Calculated properties

[r²SCAN] ZrIr5AuAl3 (P4/mmm), metal: Al: reduction limit against Al = 0.52 V, capacity for Al of the first step of reduction = 40 mAh/g, oxidation limit against Al = 0.56 V, capacity for Al of the first step of oxidation = 30 mAh/g
[r²SCAN] BaGeSi3O9 (P-6c2), metal: Al: reduction limit against Al = 1.43 V, capacity for Al of the first step of reduction = 245 mAh/g